Calculated properties

At the HSE06 level, Ca2Co4B4ON [Cmmm] (+2.4% uniaxial strain along [100]) (remark: without LO-TO splitting) shows a highest zone-center phonon frequency of 1152 cm⁻¹.